With DFT-HSE06, we obtain for Sc₃MoN₄ (space group I-43m, #217) a calculated band gap of 1.58 eV. Calculations on Y₆In₂N (space group Fm-3m, #225) with DFT-r2SCAN yield a shear modulus of 42 GPa and a Young's modulus of 104 GPa. With Meep, on r²SCAN+rVV10, we obtain for Gd₅Ni₂Sb (space group I4/mcm, #140) a wire-grid extinction ratio at 248 nm of 24.5 dB and a wire-grid transmittance at 248 nm of 45 %. With Meep, on r²SCAN, we obtain for VMnP (space group Pnma, #62) a wire-grid extinction ratio at 193 nm of 24.6 dB and a wire-grid transmittance at 193 nm of 30 %.